## α-aluminium oxide (space group R-3c, #167), substitutional Ni impurity at the Al site (Ni(Al)), charge -1, spin 1, about C3 symmetry, nucleus: Al with 6 O at 1.81 to 1.99 Å, 3.21 Å from the atom with the most spin, mean of 3 alike
HSE06 hybrid DFT results
remark: the isotropic part lacks core polarization
isotropic component of the aluminum-27 hyperfine interaction: -0.74 MHz
²⁷Al anisotropic hyperfine constant b (A∥ = a + 2b): 0.53 MHz

## wurtzite AlN (space group P63mc), Zn on Al's site next to Zn on Al's site, charge +1, spin 3/2, about Cs symmetry, nucleus: Al with 4 N at 1.86 to 1.89 Å, 1.89 Å from the atom with the most spin
PBEsol on HSE06 geometries results
remark: the isotropic part lacks core polarization
isotropic component of the aluminum-27 hyperfine interaction: -10.1 MHz
²⁷Al anisotropic hyperfine constant b (A∥ = a + 2b): 0.41 MHz